Simulation summary

oxygen vacancy (V_O) close to the interface between amorphous SiO2 and amorphous InGaZnO4 (model 2), in the amorphous SiO2, 1.7 Å away from interface 1 / TASK (remark: one site in one model; includes a wider rearrangement of the stack; the same calculation in HSE06 missed its lab check) / transition level above valence band of amorphous InGaZnO4 (+2/0): 1.43 eV